Calculated properties

| Formula | Symmetry | System | Method | Remark | Defect formation energy with E_F halfway between the VBM and CBM [eV] |
|---|---|---|---|---|---|
| KNaLaNbO5 | P4/nmm | Ti on Nb's site, in the growth that favours it most | r2SCAN with HSE06 band edges | further charges may be stable | -0.29 |
| SnTa2O6 | C2/c | Sb on Sn's site, in the growth that favours it most | r2SCAN with HSE06 band edges | further charges may be stable | 0.12 |
| BiVO4 | Pbcn | interstitial V, in the growth that favours it most | r2SCAN with HSE06 band edges | further charges may be stable | -1.07 |
| β-TaON | P21/c | O on N's site, in the growth that favours it most | r2SCAN with HSE06 band edges | further charges may be stable | -1.06 |
| NiAs-type baria | - | La-for-Ba substitution (La_Ba), at the chemical potential limit most favorable to the defect | r2SCAN with HSE06 band edges | further charges may be stable | -1.14 |
| InNbO4 | C2/m | W on Nb's site, in the growth that favours it most | r2SCAN with HSE06 band edges | further charges may be stable | -0.75 |
| baddeleyite-type hafnium(IV) oxide | - | K in an interstitial position (Kᵢ), at the chemical potential limit most favorable to the defect | r2SCAN with HSE06 band edges | further charges may be stable | 4.47 |
| BaSi(PO₄)₂ | C2/m | Mn-for-Si substitution (Mn_Si), at the chemical potential limit most favorable to the defect | r2SCAN with HSE06 band edges | - | -0.19 |